Simulation summary

formula  case  theory  remark  out-of-plane IR intensity per cell [km/mol]
SiO2(101) (α-cristobalite, 4.9 single silanols/nm²)  band of the C-O stretch of CO bonded to Ru (the higher in wavenumber of 2 such; one mode per cell) at the reacting site before the step O-Ru(C5H5)(CO)2* + H2O → O-Ru(OH)(CO)2* + CpH (earlier: RuCpEt(CO)2 binds at O-H and loses Et as C2H6), in-plane cell area of 1.6 nm²  PBEsol  not checked against measurements  0.0